Computed values

compound & space group & case & method & remark & result \\
\hline
PdSbF₆(001) surface & #225 & 8.3 Å film & HSE06 hybrid DFT & - & vacuum work function 6.60 eV \\
In₂S₂Se & - & neutral Se vacancy in a sheet, 35-atom cell, from the pure elements & HSE06 hybrid DFT & doubtful: it includes the strain energy of another functional's geometry & defect formation enthalpy ΔHf 1.80 eV \\